r2SCAN+rVV10 shifted to the HSE06 gap gives C11H12FIN4O3 (space group P1, #1) a photon energy hν at the 1 per micron onset of direct absorption of 4.02 eV, a computed E_onset − Eg of 0.16 eV, a photon energy hν at the 10 per micron onset of direct absorption of 4.06 eV, a direct optical absorption coefficient α at λ = 589 nm of 0.00 per μm and an ideal solar cell efficiency for a 0.5 μm thick absorber with direct absorption only of 0.0 %.
r2SCAN gives KMg(SO4)2 (space group P-1, #2) a formation energy per atom of -1.83 eV per atom.
r2SCAN predicts that SrAuIn6 (space group P4/mmm) has an interband imaginary permittivity ε″ at 0.5 eV of 58, an interband imaginary permittivity ε″ at 0.75 eV of 38, an interband imaginary permittivity ε″ at 1 eV of 32, an interband imaginary permittivity ε″ at 1.25 eV of 29, an interband imaginary permittivity ε″ at 1.5 eV of 30 and an interband imaginary permittivity ε″ at 2 eV of 24.
r2SCAN predicts that RhSbS3 (space group Pnma, #62) has a me* of 0.75 m_e.